First-principles data

LaCoBN (No. 129), (100) slab, 12.9 Å thick film
functional: TASK
WF: 2.38 eV

Co2Pt2Ni5 (C2/m), (001) surface, 10.8 Å film
functional: r2SCAN
WF: 5.01 eV

Y2ScIn2 (P4/mbm), (101) surface, 7.6 Å film
functional: r2SCAN+D3(BJ)
WF: 3.40 eV

NbCo (No. 62), (001) slab, 10.0 Å thick film
functional: LDA
WF: 3.89 eV